At the r²SCAN level, NiAl (Pm-3m) (in shear on (123) along [11-1], other stresses relaxed) shows a minimum acoustic wave modulus ρv_min² (24.5% shear strain) of 8.2 GPa.
At the r²SCAN level, tungsten (Im-3m) (in compression along [111], other stresses relaxed) shows a stiffness of the softest long-wavelength acoustic mode at 12% compressive strain of 79.5 GPa and a stiffness of the softest long-wavelength acoustic mode at 16% compressive strain of 28.2 GPa.
At the r²SCAN level, LN (R3c) (LiNbO3-type structure, in biaxial tension in (0001), equal strains in the plane, free along its normal) (remark: past the first instability in r2SCAN) shows a lowest Christoffel eigenvalue ρv² over all propagation directions (6% biaxial strain) of -7.2 GPa and a lowest Christoffel eigenvalue ρv² over all propagation directions (8% biaxial strain) of -128.5 GPa.
According to r²SCAN, molybdenum disilicide (I4/mmm) (C11b structure, in biaxial tension in (110), equal strains in the plane, free along its normal) (remark: past the first instability in r2SCAN) has a lowest Christoffel eigenvalue ρv² over all propagation directions (10% biaxial strain) of 80.9 GPa and a lowest Christoffel eigenvalue ρv² over all propagation directions (12% biaxial strain) of 45.5 GPa.
At the r²SCAN level, silicon nitride (P63/m) (β-Si3N4-type structure, in shear on (0001) along [-12-10], other stresses relaxed) shows a minimum acoustic wave modulus ρv_min² (28% shear strain) of 49.2 GPa.